Calculated properties

| compound | symmetry | case | theory | remark | highest zone-center phonon [cm⁻¹] |
|---|---|---|---|---|---|
| tetragonal RuNiAl2 | #123 | - | PW91 | without LO-TO splitting | 378 |
| tetragonal CaCuSe2 | #123 | - | MACE-MPA-0 (machine-learned potential) | without LO-TO splitting | 212 |
| MgPd | Pm-3m | on the lattice of MgAg | r2SCAN | without LO-TO splitting | 184 |
| Fe3AlO6 | R3 | - | PET-OMat-S (machine-learned potential) | without LO-TO splitting | 649 |